DFT results

At the PET-OMat-S (machine-learned potential) level, NiLi2P2O7 (#74) shows a lowest optical phonon frequency at Γ (imaginary shown as negative) of 78.27 cm⁻¹.
At the DFT-PBE level, V2WNbO8 (#10) (+0.75% uniaxial strain along [100]) shows an a of 4.784 Å, a lattice parameter b of 2.931 Å, a lattice constant c of 9.451 Å, a ρ of 6.351 g/cm³, an average nearest-neighbor distance of 1.972 Å and a min. O–1NN distance of 1.934 Å.
According to PBE0@PBE, ZnCd2Te3 (#156) (remark: doubtful: differences from other cells or methods may come from unequal k-meshes, smearings or other settings) has a calculated VBM–CBM gap of 2.0 eV.
According to rev-vdW-DF2, HfZr2SnTe8 (Cm) (remark: doubtful: it includes the strain energy of another functional's geometry) has a formation energy from the elements of -0.7 eV atom⁻¹.